DFT results

ωB97M-V//r2SCAN+rVV10 run on α-cristobalite SiO2(101) with 4.9 single silanols per nm², reaction O-Ru(EtCp)* + H2 → O-RuH* + EtCpH (co-reactant's ligand exchange; following O-H* + Ru(EtCp)(dmpd) → O-Ru(EtCp)* + Hdmpd; the grafted Ru is bonded to one O and one OH of the surface; dmpd = 2,4-dimethylpentadienyl), 1.63 nm² cell (remark: r2SCAN+rVV10 missed its lab check on barriers; a higher saddle may lie on the way; a lower path may exist; a spin crossing wasn't calculated; the products lie above the transition state; the reference surface relaxed to a lower form; the saddle covers only part of the step) finished: activation energy from the adsorbed state = 0.46 eV, transition-state energy relative to the separated reactants = 0.04 eV, energetic span of the reaction path, desorption included (largest rise from any state to a later one) = 3.44 eV
rev-vdW-DF2//r2SCAN+rVV10 run on aminated monoclinic HfO2 (001), bearing 3.8 bridging NH2 per nm² and 3.8 bridging OH per nm², etch step *Hf + *OH + HF(g) → *Hf-F + H2O(g) (HF turning OH into H2O), periodic surface cell, 1.06 nm² in area (remark: not checked against measurements; the surface is metastable, as it has a lower form) finished: activation energy from the adsorbed state = 0.09 eV, transition-state energy relative to the separated reactants = -0.30 eV
HSE06-D3(BJ)//r2SCAN+rVV10 with a CCSD(T) cluster correction run on hydrogen-covered silicon (001)-2×1 surface containing rebonded SB steps, reaction SnH4(g) + H* → SnH3* + H2(g) (exchange with a surface group; the two bonds swap partners) at a surface Si atom that is rebonded to a step, slab model with a 4.73 nm² lateral cell (remark: not checked against measurements; a lower path may exist) finished: activation energy from the adsorbed state = 2.53 eV, transition-state energy relative to the separated reactants = 2.20 eV, reverse barrier height with respect to the products in their adsorbed state = 2.77 eV, energetic span of the reaction path, desorption included (largest rise from any state to a later one) = 2.53 eV
rev-vdW-DF2//r2SCAN+rVV10 run on otherwise H-covered AlN(0001), reaction Ga(CH3)3(g) + NH2* → NH(Ga(CH3)2)* + CH4(g) (exchange with a surface group; the two bonds swap partners) at a surface Al atom, H on three top atoms in four, a neighbouring Al bears H, 1.00 nm² cell (remark: not checked against measurements; a lower path may exist; the surface rearranged as it relaxed) finished: activation energy from the adsorbed state = 1.36 eV, transition-state energy relative to the separated reactants = 0.90 eV, reverse barrier height with respect to the products in their adsorbed state = 2.54 eV, energetic span of the reaction path, desorption included (largest rise from any state to a later one) = 1.36 eV
HSE06-D3(BJ)//r2SCAN+rVV10 run on a-Si3N4 with 4.3 NH2/nm² and 4.3 NH/nm², reaction N-H* + HfCpCl3 → N-HfCl3* + CpH (HfCpCl3 = trichloro(cyclopentadienyl)hafnium), 1.16 nm² of surface per supercell (remark: r2SCAN+rVV10 missed its lab check on barriers; its edge-sharing tetrahedra may be unusually reactive; one patch of a glass that a learned potential made; the slab has a lower form) finished: activation barrier from the adsorbed state = 1.82 eV, transition-state energy relative to the separated reactants = 0.11 eV
rev-vdW-DF2//r2SCAN+rVV10 run on bare GaN(11-20), reaction AlCl3(g) → AlCl2* + Cl* (dissociative adsorption; AlCl2 goes to the N atom and Cl to the Ga atom) at two bonded surface atoms (bare Ga and bare N), simulation box cross-sectional area: 1.14 nm2 (remark: r2SCAN+rVV10 missed its lab check on barriers) finished: activation energy from the adsorbed state = 1.54 eV, transition-state energy relative to the separated reactants = -1.57 eV, reverse barrier height = 0.19 eV
r2SCAN+rVV10 run on FSG dielectric (SiOF) with [F] = 7 at.% (Si36F8O68), reaction Si-O + NH3 → Si-NH2 + H-O of one molecule with one Si-O bond, one site selected for a low-lying transition state and product, d(Si–O) = 1.63 Å, ∠Si–O–Si = 123°, attacked Si with 4 O neighbors, leaving O with 2 Si (remark: barely checked against measurements; the glass is a bond-switching model; other bonds change too; probably about 0.2 eV too low, to judge by coupled cluster on molecules; includes the molecule's move from another atom, where it may react more easily) finished: barrier height from the molecule's lowest-energy configuration adjacent to the bond = 0.86 eV
optB88-vdW//r2SCAN+rVV10 run on bare Pt(111) slab, reaction HfCp2Me2 → Hf(C5H5)Me2* + C5H5* (HfCp2Me2 = bis(cyclopentadienyl)dimethylhafnium), 1.07 nm² of surface per supercell (remark: r2SCAN+rVV10 missed its lab check on barriers; a higher saddle may lie on the way; a lower, reacted state exists; its electronic state is in doubt) finished: activation barrier from the adsorbed state = 0.13 eV
r2SCAN+rVV10 run on bare Ru(0001) slab, reaction C4H9S* → C4H8 + SH* at a full inhibitor layer of butanethiol (bound by BuSH → C4H9S* + ½ H2; 5.7 per nm²), 1.57 nm² of surface per supercell (remark: this method missed its lab check on layers' densities and losses; a lower path may exist) finished: activation barrier = 1.74 eV
RPBE//r2SCAN+rVV10 run on otherwise clean 2×1 surface of fully strained Si0.5Ge0.5(001) on Si, in-plane strain −2.0%, reaction SiH2CH3* → SiH(CH3)* + H* (decomposition of an adsorbed fragment; the group's H moves to a surface Si atom that is three or more bonds from its site, and its Si atom bonds to a surface Ge atom that is two bonds from its site) at the two atoms of one dimer (Si-SiH2CH3 and Si-H), slab model with a 2.36 nm² lateral cell (remark: r2SCAN+rVV10 missed its lab check on barriers; a spin crossing wasn't calculated; a state with two lone dangling bonds may have a lower, spin-polarized form; a structure isn't fully relaxed; one random arrangement of the alloy) finished: activation barrier from the start of the path = 1.27 eV, reverse reaction barrier = 0.96 eV
rev-vdW-DF2//r2SCAN+rVV10 run on hydroxylated monoclinic ZrO2(-111), with 2.3 terminal OH, 2.3 bridging OH and 2.3 H2O per nm², reaction O-H* + HfCl4 → O-HfCl3* + HCl (first ligand exchange), simulation box cross-sectional area: 1.33 nm2 (remark: r2SCAN+rVV10 missed its lab check on barriers; a higher saddle may lie on the way; a lower path may exist; other bonds change too) finished: activation energy from the adsorbed state = 1.39 eV
r2SCAN+rVV10 run on Ir(111), with a quarter layer of O in fcc hollows (2×2), etch step HCl(g) → Cl (on 1 Ir) + H (on 1 O) (HCl splitting its H-Cl bond, starting over Ir and O), periodic surface cell, 1.02 nm² in area (remark: not checked against measurements; no saddle was found) finished: activation barrier relative to the initial state = 0.00 eV
ωB97M-V//r2SCAN+rVV10 with a CCSD(T) cluster correction run on H-covered 4H-SiC(0001), reaction Al(CH3)3(g) + H* → Al(CH3)2* + CH4(g) (exchange with a surface group; the two bonds swap partners) at a surface Si atom, 0.98 nm² cell (remark: not checked against measurements) finished: activation energy from the adsorbed state = 1.83 eV, transition-state energy relative to the separated reactants = 1.40 eV, reverse barrier height with respect to the products in their adsorbed state = 1.95 eV, energetic span of the reaction path, desorption included (largest rise from any state to a later one) = 1.83 eV
optB88-vdW//r2SCAN+rVV10 run on bare Cu(111) slab, reaction C2H3O2* → C2H3O* + O* at a full inhibitor layer of acetic acid (bound by AcOH → C2H3O2* + ½ H2; 6.7 per nm²), 1.48 nm² of surface per supercell (remark: r2SCAN+rVV10 missed its lab check on layers' densities and losses) finished: activation barrier = 2.38 eV
optB88-vdW//r2SCAN+rVV10 run on bare W(110), reaction Hf(MeCp)2Me(OMe) → C14H19HfO* + H* (by C-H scission; Hf(MeCp)2Me(OMe) = methoxo(methyl)bis(methylcyclopentadienyl)hafnium), 1.13 nm² cell (remark: r2SCAN+rVV10 missed its lab check on barriers; crowded by its periodic images; the adsorbed molecule has a nearly broken bond) finished: activation barrier from the adsorbed state = 0.20 eV
RPBE//r2SCAN+rVV10 run on RuAl(110) with a terrace Cl coverage of 1.0 nm⁻², etch step *AlCl2 + *Cl → AlCl3(g) (the Al is an adatom, and takes Cl from the terrace), periodic surface cell, 1.00 nm² in area (remark: not checked against measurements; its electronic state is in doubt; r2SCAN+rVV10's magnetism here may be an artefact) finished: activation energy = 0.26 eV, energy barrier of the back reaction from the adsorbed products = 0.18 eV, effective barrier including desorption, defined as the largest rise from any state to a later state = 1.23 eV